Q: What does AM05 give for Sr3Ca3GeO8 in C2/m (remark: doubtful: it includes the strain energy of another functional's geometry)?
A: The energy of mixing from Ca6GeO8 and Sr6GeO8 in the Fm-3m structure is 29.73 meV/atom.